An O atom (bonded to 2 Ga and 1 Zn; 3.04 Å from the defect) at interstitial H (charge -1; as H on metal; nearest metals Zn at 1.8 Å, In at 2.0 Å, Ga at 2.8 Å, Ga at 3.1 Å and In at 3.2 Å) in amorphous form of InGaZnO4 was studied in LAK on r2SCAN geometries (remark: such values missed their lab check; a learned potential made the glass; usually not the lowest form at this charge), where its quadrupole coupling C_Q of ¹⁷O equals 5.41 MHz.

Within LAK on r2SCAN geometries, an O atom (bonded to 1 In and 3 Zn; 3.40 Å from the defect) at an O vacancy (charge +2; the missing O was bonded to 2 In and 2 Zn; nearest metals In at 1.8 Å, Zn at 2.2 Å, Zn at 2.5 Å, In at 2.9 Å and Zn at 3.2 Å) in amorphous InZnO_x (In/Zn = 1/5) (remark: such values missed their lab check; a learned potential made the glass) is found to have a quadrupole coupling C_Q of ¹⁷O of 0.90 MHz.